Calculated properties

1. decomposition of adsorbed MoOCl4 to adsorbed MoOCl3 and adsorbed Cl on silicon-terminated tetragonal MoSi2(112) with 16.9 extra silicon atoms preadsorbed per square nanometer, slab area 1.24 × 10⁻¹⁴ cm² per cell: r²SCAN+rVV10//rev-vdW-DF2 (remark: the same calculation in rev-vdW-DF2 missed its lab check on clean surfaces' barriers; the surface itself rearranges; the layer rearranges into a lower form than its reference; the layer has a lower arrangement that the search missed; the barrier may be too high, as the path starts above the reactants' lowest state; the saddle has no imaginary mode on a rigid slab; counts from the reactant's rearranged layer; the saddle is mainly another motion than the bond's breaking) activation energy from the adsorbed reactant 0.63 eV
2. reaction Rh(acac)(CO)2* + O* → Rh(CH3C(O)CHC(CH2)O)(CO)2* + OH* on Rh(100), acac: acetylacetonate: rev-vdW-DF2 (remark: this method puts whole depositions too far uphill) reaction energy with each species adsorbed separately -0.17 eV
3. low-density a-InGaZnO4 model with ρ = 5.24 g·cm⁻³, In atom (neighbours O at 2.13, 2.14, 2.19 and 2.26 Å; nearest metal Zn at 2.84 Å; 2.88 Å from the defect) with the most spin in its sphere at an O vacancy holding one H (charge 0; as H on metal; the missing O was bonded to 2 In and 1 Ga; nearest metals Ga at 2.0 Å, In at 2.3 Å, In at 2.9 Å, Ga at 3.0 Å and In at 3.5 Å): HSE06 on r²SCAN geometries (remark: a learned potential made the glass; it may ionize in a larger cell; this form is never the stable one in HSE06) s-like net spin within the atom's PAW radius 0.176 electrons, p spin population ρp inside the atom's PAW sphere 0.072 electrons, d-projected spin population within the atomic PAW sphere 0.011 electrons
4. 4H-silicon carbide (P63mc, No. 186), O_i–S_C center, 4H polytype, charge 0, on the C site with 4 Si at 1.89 Å, atom: S with 4 Si at 2.07 to 2.27 Å and 1 O at 2.29 Å, part of the defect: DFT-r2SCAN ground-state Bader charge of S -1.57 e
5. Ca-doped polar orthorhombic (Pca2_1) ZrO2 with Ca on 3.12% of cation sites, compensating vacancies on 1.56% and uncompensated vacancies on 3.12% of the O sites, stress-free, one Zr31CaO61 SQS, homogeneous ferroelectric reversal along the tetragonal-mediated path: DFT-r2SCAN (remark: not checked against measurements) polarization reversal barrier 34.0 meV per formula unit, total energy change on polarization reversal with the dopant configuration frozen 21.0 meV per formula unit, half the switched polarization along c 45.6 μC/cm2
6. Ni2Al3 (P-3m1), Cr migration by the vacancy mechanism, on Al's site, paired with a vacancy of Al: DFT-r2SCAN (remark: not checked against measurements; an upper bound; activation energies built on it missed their lab check) barrier to migration parallel to the (001) plane 0.75 eV, upper bound on the migration barrier for three-dimensional diffusion 1.28 eV, E_saddle,max (solute hops) − E_min (solute–vacancy pair) 0.52 eV
7. corundum (alumina), Zn_Al–La_Al center, defect charge of -1: DFT-r2SCAN (remark: such values missed their lab check) initial-state O 1s ΔBE referenced to the defect-free host (1 atom, distance to defect center 3.0 Å, algebraic minimum over 2 nonequivalent sites at that distance) -1.25 eV, initial-state O 1s core-level binding energy shift relative to the pristine crystal for an atom 3.0 Å from the defect center (higher value of 2 inequivalent site types at that distance) -0.90 eV, initial-state O 1s ΔBE referenced to the defect-free host (1 atom, distance to defect center 3.4 Å, algebraic minimum over 2 nonequivalent sites at that distance) -0.70 eV, initial-state O 1s core-level binding energy shift relative to the pristine crystal for an atom 3.4 Å from the defect center (higher value of 2 inequivalent site types at that distance) -0.54 eV, initial-state ΔBE(O 1s) vs. defect-free crystal (single atom at r = 3.6 Å from defect center) -0.77 eV, initial-state ΔBE(O 1s) vs. defect-free crystal (single atom at r = 4.0 Å from defect center) -0.74 eV
8. cubic tantalum (Ta) (Im-3m, No. 229), W randomly substituted for Ta, concentration of 6.0 per 100 host sites, no thermal vibrations, isotropic average: LDA + Kubo-Greenwood on PBEsol geometries residual (zero-temperature) resistivity 3.2 μΩ·cm, concentration-normalised residual resistivity of the defects 0.53 μΩ cm per % of sites
9. single nitrogen vacancy near the interface of fully strained Al0.5Ga0.5N on (0001)-oriented GaN, interface 1: Ga-polar GaN(0001) against Al0.5Ga0.5N, site 1.6 Å into GaN with 4 Ga neighbours: TASK (remark: one site in one model; the same calculation in HSE06 missed its lab check) Et − Ev (+1/0), GaN 2.69 eV, Et − Ev (0/-1), GaN 2.73 eV
10. amorphous oxide of In and Ga in the atomic ratio 2:1, In atom (bonded to 6 O; 3.43 Å from the defect) at interstitial H (charge -1; as a hydroxyl; nearest metals In at 2.6 Å, In at 2.6 Å, In at 2.8 Å, In at 2.9 Å and In at 3.3 Å): DFT-r2SCAN (remark: not checked against measurements; a learned potential made the glass; metals trap two of the electrons, and in HSE06 such forms are almost never as stable as charge +1; without the cell's charged background, about 0.2 eV higher per unit of positive charge; with the core hole its sign may differ) initial-state contribution to the In 1s binding energy shift from the average over In atoms in the defect-free film -0.38 eV, initial-state contribution to the In 1s binding energy shift, referenced to the same atom with no defect present -0.10 eV
11. indiffusion of atomic oxygen at the cobalt/silicon-terminated CoSi2(110) surface, 8 O adatoms per cell (9.9 per nm²), the least tightly bound one going from its lowest-energy absorbed state up to 2.15 Å deep to the lowest-energy one 2.15–4.3 Å deep, the rest staying on the surface: rev-vdW-DF2 + harmonic transition-state theory (remark: not checked against measurements; metastable, as a structure with a displaced host atom lies lower) log₁₀(k/s⁻¹) at 200 °C -8.5, log₁₀(k/s⁻¹) at 300 °C -4.8, log₁₀(k/s⁻¹) at 400 °C -2.1
12. gallium nitride (GaN), Sc_Ga–Mn_Ga center, charge +2, spin 1, about Cs symmetry, nucleus: Ga with 4 N at 1.92 to 2.04 Å, 3.2 Å from the atom with the most spin, mean of 2 alike: DFT-HSE06 (remark: the isotropic part lacks core polarization) ⁶⁹Ga isotropic hyperfine coupling 25.4 MHz, axial hyperfine coupling constant b of ⁶⁹Ga (with A∥ = a + 2b) 1.78 MHz